DFT results

formula; symmetry; case; functional; remark; result; lab value
C8H10ClN3O; P-1; at 1.5 GPa; r²SCAN+D3(BJ); -; "cell length a 6.803 Å; unit cell dimension b 8.122 Å; unit-cell edge length c 8.388 Å; ρ_calc 1.586 g/cc; average nearest-neighbor distance ⟨dNN⟩ 1.135 Å; minimum distance from N to its nearest neighbors 1.022 Å"; -
CrCo3; I4/mmm; -; DFT-PBEsol; doubtful; "cell length a 3.447 Å; unit-cell edge length c 6.883 Å; ρ_calc 9.290 g/cc; average nearest-neighbor distance ⟨dNN⟩ 2.436 Å"; -
Ge3Si; P21/m; -1% biaxial strain in the (001) plane; DFT-r2SCAN; -; "cell length a 6.460 Å; unit cell dimension b 3.913 Å; unit-cell edge length c 6.863 Å; ρ_calc 4.709 g/cc; average nearest-neighbor distance ⟨dNN⟩ 2.398 Å; minimum distance from Si to its nearest neighbors 2.368 Å"; -
SrNbF6; Fm-3m; -; DFT-r2SCAN; -; "cell length a 8.787 Å; ρ_calc 2.883 g/cc; average nearest-neighbor distance ⟨dNN⟩ 2.035 Å; minimum distance from F to its nearest neighbors 1.981 Å; longest F bond length in the first coordination shell 1.981 Å"; -
Mo2Si; P-31m; +0.75% biaxial strain in the (0001) plane; DFT-r2SCAN; -; "cell length a 5.908 Å; unit-cell edge length c 5.277 Å; ρ_calc 6.871 g/cc; average nearest-neighbor distance ⟨dNN⟩ 2.409 Å; minimum distance from Si to its nearest neighbors 2.467 Å; longest Si bond length in the first coordination shell 2.492 Å"; -
Cd4ZnSe5; I-4; -3.6% biaxial strain in the (001) plane; DFT-HSE06; -; "cell length a 9.222 Å; unit-cell edge length c 6.343 Å; ρ_calc 5.602 g/cc; average nearest-neighbor distance ⟨dNN⟩ 2.546 Å; minimum distance from Zn to its nearest neighbors 2.460 Å; longest Zn bond length in the first coordination shell 2.460 Å"; -
In3AlP4; R-3m; at 6 GPa; DFT-r2SCAN; -; "cell length a 3.733 Å; unit-cell edge length c 36.67 Å; ρ_calc 5.575 g/cc; average nearest-neighbor distance ⟨dNN⟩ 2.617 Å; average nearest-neighbor distance at the 6-coordinate Al site 2.523 Å"; -
Zn2InSb2; I4/mmm; +2.4% biaxial strain in the (110) plane; DFT-r2SCAN; -; "cell length a 4.035 Å; unit-cell edge length c 15.89 Å; ρ_calc 6.289 g/cc; average nearest-neighbor distance ⟨dNN⟩ 2.884 Å; minimum distance from Sb to its nearest neighbors 2.730 Å; longest Sb bond length in the first coordination shell 2.730 Å"; -
Ba3In2As2P2; Cm; -0.75% biaxial strain in the (001) plane; DFT-HSE06; -; "cell length a 14.80 Å; unit cell dimension b 4.395 Å; unit-cell edge length c 10.26 Å; ρ_calc 5.139 g/cc; average nearest-neighbor distance ⟨dNN⟩ 2.785 Å; minimum distance from Ba to its nearest neighbors 3.149 Å"; -
SiTe2; Pa-3; -; DFT-r2SCAN; -; "cell length a 6.795 Å; ρ_calc 5.997 g/cc; average nearest-neighbor distance ⟨dNN⟩ 2.789 Å; minimum distance from Te to its nearest neighbors 2.789 Å; longest Te bond length in the first coordination shell 3.349 Å"; SiTe2 (CdI2 type, P-3m1): density = 4.39 g/cm³ (pycnometry)
Fe4CoGa5; P4/mmm; -2% biaxial strain in the (001) plane; DFT-PBEsol; -; "cell length a 2.794 Å; unit-cell edge length c 14.61 Å; ρ_calc 9.185 g/cc; average nearest-neighbor distance ⟨dNN⟩ 2.456 Å; minimum distance from Co to its nearest neighbors 2.454 Å; longest Co bond length in the first coordination shell 2.454 Å"; -
Ta15Ru; Pm-3m; -; DFT-r2SCAN; -; "cell length a 6.575 Å; ρ_calc 16.45 g/cc; average nearest-neighbor distance ⟨dNN⟩ 2.824 Å; minimum distance from Ru to its nearest neighbors 2.801 Å; longest Ru bond length in the first coordination shell 2.801 Å"; -